Calculated properties

| Crystal | Symmetry | System | Functional | Remark | Result |
|---|---|---|---|---|---|
| 4H-polytype SiC(0001) carrying one H on every surface Si atom | - | reaction Si-H* + AlMe3 → Si-AlMe2* + CH4 (ligand exchange on a hydrogen-ended surface), 0.98 nm² cell | transition-state theory on HSE06-D3(BJ)//r2SCAN+rVV10 | not checked against measurements; on the hexagonally stacked one of this polytype's two terraces | log10 k for the surface reaction of the adsorbed reactant (k in s⁻¹, 300 °C) -2.5; log10 k for the surface reaction of the adsorbed reactant (k in s⁻¹, 400 °C) -0.4 |
| divanadium nitride | No. 162 | Ag diffusing by the vacancy mechanism, on V's site, paired with a vacancy of V | r²SCAN | not checked against measurements | Eb(solute–vacancy), with Eb > 0 for attraction 0.58 eV |
| amorphous In-Ga oxide (In:Ga = 1:1) | - | O atom (bonded to 4 In; to 2 In and 1 Ga without the defect; 3.09 Å from the defect) at an O vacancy holding one H (charge -1; as H on metal; the missing O was bonded to 1 In and 2 Ga; nearest metals Ga at 2.0 Å, Ga at 2.2 Å, In at 2.3 Å, In at 2.8 Å and In at 3.5 Å) | r²SCAN | such values missed their lab check; a learned potential made the glass; metals trap two of the electrons, and in HSE06 such forms are almost never as stable as charge +1; includes a lasting rearrangement of the glass | ¹⁷O quadrupole coupling constant (C_Q) -2.85 MHz; ηQ 0.47 |
| hexagonal La2O3 | P-3m1 | Hf on La's site next to Sr on La's site, charge +1, spin 1/2, about C1 symmetry, nucleus: La with 7 O at 2.34 to 2.77 Å, 2.67 Å from the atom with the most spin | HSE06 | a lower, rearranged state exists; the isotropic part lacks core polarization | ¹³⁹La Fermi contact hyperfine coupling -14.0 MHz; anisotropic HF constant b of ¹³⁹La (defined by A∥ = a + 2b) 1.52 MHz |
| a-InGaZnO4 (6.9 OH/nm²) | - | band of the Ga-O stretch of O bonded to Al, Ga and In (mixed with the symmetric In-O stretch of O bonded to Al, Ga and In; one mode per cell) at the reacting site after the step O-H* + O-AlMe2* → (O)2AlMe* + CH4 (earlier: AlMe3 monomer binds at O-H and loses Me as CH4), 1.2 nm² cell | r2SCAN+rVV10 | one small patch, and a learned potential made the glass; the product may have lower forms | d_avg of the bonds involved in the stretching mode 1.897 Å |
| BN | F-43m | B on N's site, net spin 0 μB at charge +2 and 1 μB at charge +1 | r2SCAN + one-dimensional multiphonon theory with HSE06 coupling | the spin is unsure; one charge would lose its carrier to a band; such values missed their lab check badly, and real capture can be far faster | hole-capture cross section of the +1 charge state at room temperature, direct multiphonon process 4.4e-21 cm² |
| CoSi2 | Fm-3m | fluorite-type structure, under a constant hydrostatic tension of 2 GPa, in shear on (001) along [110], other stresses relaxed, stress and strain counted from the hydrostatic state | r²SCAN | not checked against measurements; approximate; only a few wavevectors were tested | true stress at the onset of the first instability (soft phonon mode) 9.62 GPa; engineering shear strain at which the crystal first becomes unstable 11.5 % |
| amorphous In-Ga oxide (In:Ga = 2:1) | - | Ga atom (neighbours O at 1.90, 1.91, 1.97 and 2.02 Å; H at 1.72 Å; nearest metal Ga at 3.11 Å; 1.72 Å from the defect) at an O vacancy with one H 4.4 Å away (charge +1; as H on metal; the missing O was bonded to 1 In and 2 Ga; the metals nearest to the vacant site are Ga at 2.1 Å, Ga at 2.5 Å, In at 2.7 Å, In at 3.1 Å and Ga at 3.2 Å) | r²SCAN | not checked against measurements; a learned potential made the glass; without the cell's charged background, about 0.2 eV higher per unit of positive charge; with the core hole its sign may differ | initial-state chemical shift of the Ga 1s binding energy from its mean in the defect-free film 0.22 eV; defect-induced initial-state shift in the Ga 1s binding energy of the same atom 0.56 eV |